Computed values

Calculations on C8H10BN (P21) with r²SCAN+D4 yield a magnetic moment of 0.0 μB per atom.
Calculations on trigonal Bi2 O7 Ti2(2$\bar{1}$$\bar{1}$1) (P3$_2$, trigonal) with DFT-r2SCAN yield a surface energy of 0.9 J/m².